DFT results

GaIr8Nb2Y4Si5 (space group C2), short dopant–dopant distance / DFT-HSE06 (remark: doubtful: it includes the strain energy of another functional's geometry) / pairwise interaction energy ΔE_int (positive = repulsive) 0.095 eV